Simulation summary

B2GP-PLYP-D3(BJ)//ωB97X-D3(BJ) gives dissociative electron capture by gaseous InHCl2 to give InCl2⁻ and atomic hydrogen (remark: not checked against measurements) a thermochemical threshold energy at 0 K of -0.60 eV.

r²SCAN-D4//ωB97X-D3(BJ) gives dissociative electron capture by gaseous MoO2Cl(NH2) to give MoOCl(NH2)⁻ and atomic oxygen (remark: not checked against measurements) a thermochemical threshold energy at 0 K of 5.42 eV.

B2GP-PLYP-D3(BJ)//ωB97X-D3(BJ) gives the dipolar dissociation (DD) channel e⁻ + TiF(NH2) → F⁻ + [Ti(NH2)]⁺ + e⁻ (gas phase) (remark: not checked against measurements) a thermochemical threshold energy at 0 K of 9.38 eV.

r²SCAN-D4//ωB97X-D3(BJ) predicts that the gas-phase dissociative ionization e⁻ + IrMeCl2 → IrCl2⁺ + CH3 + 2 e⁻ (remark: not checked against measurements) has a thermochemical threshold energy at 0 K of 12.08 eV.

B2GP-PLYP-D3(BJ)//ωB97X-D3(BJ) gives the gas-phase electron-impact dissociative ionization BiF + e⁻ → F⁺ + Bi + 2e⁻ (remark: not checked against measurements) a thermochemical threshold energy at 0 K of 21.28 eV.

ωB97M-V//ωB97X-D3(BJ) predicts that electron-impact ion-pair formation from gas-phase WF5(NCO) yielding WF5⁺ and NCO⁻ (remark: not checked against measurements) has a thermochemical threshold energy at 0 K of 9.25 eV.

PBE0-D3(BJ)//ωB97X-D3(BJ) gives the gas-phase electron-impact dissociative ionization SiCl2Br + e⁻ → Cl⁺ + SiClBr + 2e⁻ (remark: not checked against measurements) a thermochemical threshold energy at 0 K of 15.97 eV.

CCSD(T)//ωB97X-D3(BJ) gives the gas-phase dissociative ionization e⁻ + ZnCl2(NH3) → ZnCl2⁺ + NH3 + 2 e⁻ (remark: not checked against measurements) a thermochemical threshold energy at 0 K of 12.62 eV.

ωB97M-V//ωB97X-D3(BJ) gives the dipolar dissociation (DD) channel e⁻ + BHCl → Cl⁻ + [BH]⁺ + e⁻ (gas phase) (remark: not checked against measurements) a thermochemical threshold energy at 0 K of 10.55 eV.

PBE0-D3(BJ)//ωB97X-D3(BJ) gives the gas-phase dissociative electron attachment e⁻ + ScCl2(SMe) → ScCl(SMe) + Cl⁻ (remark: not checked against measurements) a thermochemical threshold energy at 0 K of 1.77 eV.

ωB97M-V//ωB97X-D3(BJ) predicts that the gas-phase electron-impact dissociative ionization C3F6 + e⁻ → CF3⁺ + C2F3 + 2e⁻ (parent molecule: hexafluoropropene) has a thermochemical threshold energy at 0 K of 13.69 eV.

r²SCAN-D4//ωB97X-D3(BJ) gives the gas-phase dissociative ionization e⁻ + SiHMeCl → SiHCl⁺ + CH3 + 2 e⁻ (remark: not checked against measurements) a thermochemical threshold energy at 0 K of 11.48 eV.

PBE0-D3(BJ)//ωB97X-D3(BJ) gives the gas-phase dissociative electron attachment e⁻ + Rh(hfac)(CO) → Rh(hfac)⁻ + CO (hfac: hexafluoroacetylacetonato) (remark: not checked against measurements) a thermochemical threshold energy at 0 K of 0.50 eV.

B2GP-PLYP-D3(BJ)//ωB97X-D3(BJ) predicts that the gas-phase electron-impact dissociative ionization NiI(NH2) + e⁻ → NH2⁺ + NiI + 2e⁻ (remark: not checked against measurements) has a thermochemical threshold energy at 0 K of 13.41 eV.

PBE0-D3(BJ)//ωB97X-D3(BJ) gives the gas-phase dissociative electron attachment e⁻ + Ta(tBu)F4 → TaF4 + tBu⁻ (remark: not checked against measurements) a thermochemical threshold energy at 0 K of 2.75 eV.

B2GP-PLYP-D3(BJ)//ωB97X-D3(BJ) gives dissociative ionization of gaseous TaCl4(OAc) to TaCl4⁺ + OAc + 2e⁻ by electron impact (remark: not checked against measurements) a thermochemical threshold energy at 0 K of 11.48 eV.

B2GP-PLYP-D3(BJ)//ωB97X-D3(BJ) predicts that the gas-phase ion-pair formation e⁻ + WO2Me2 → W(O)Me2⁺ + O⁻ + e⁻ (remark: not checked against measurements) has a thermochemical threshold energy at 0 K of 13.74 eV.

ωB97M-V//ωB97X-D3(BJ) predicts that the gas-phase dissociative electron attachment e⁻ + PdCl2(PMe3) → PdCl(PMe3)⁻ + Cl (remark: not checked against measurements) has a thermochemical threshold energy at 0 K of 1.04 eV.

PBE0-D3(BJ)//ωB97X-D3(BJ) predicts that the dissociative attachment process e + SiHBr3 → H⁻ + SiBr3 in the gas phase (remark: not checked against measurements) has a thermochemical threshold energy at 0 K of 2.93 eV.

B2GP-PLYP-D3(BJ)//ωB97X-D3(BJ) predicts that the gas-phase dissociative electron attachment e⁻ + C2F3Cl → CF2CCl⁻ + F (parent molecule: chlorotrifluoroethylene) (remark: not checked against measurements) has a thermochemical threshold energy at 0 K of 2.58 eV.

r²SCAN-D4//ωB97X-D3(BJ) gives the gas-phase dissociative ionization e⁻ + GaCl3(NCMe) → GaCl3 + MeCN⁺ + 2 e⁻ (NCMe: acetonitrile) (remark: not checked against measurements) a thermochemical threshold energy at 0 K of 12.61 eV.

PBE0-D3(BJ)//ωB97X-D3(BJ) predicts that dissociative electron capture by gaseous Al(SiH3)Cl2 to form the AlCl2⁻ anion and neutral SiH3 (remark: not checked against measurements) has a thermochemical threshold energy at 0 K of 0.69 eV.

r²SCAN-D4//ωB97X-D3(BJ) gives the gas-phase ion-pair formation e⁻ + InCl2(Me-amd) → InCl2⁻ + Me-amd⁺ (rearranged) + e⁻ (Me-amd: N,N'-dimethylacetamidinato) (remark: not checked against measurements) a thermochemical threshold energy at 0 K of 8.32 eV.

ωB97M-V//ωB97X-D3(BJ) predicts that the gas-phase dissociative electron attachment e⁻ + SiHMe → SiMe⁻ + H (remark: not checked against measurements) has a thermochemical threshold energy at 0 K of 2.56 eV.